When a nanosheet of orthorhombic indium oxychloride (InOCl) (Pmmn, no. 59) (1 layer) is calculated with PBE+D3(BJ), the electron effective mass is 0.39 m₀. When monoclinic In2GeSiO7 (Cm, no. 8) is calculated with PBEsol, the electron effective mass is 0.29 m₀.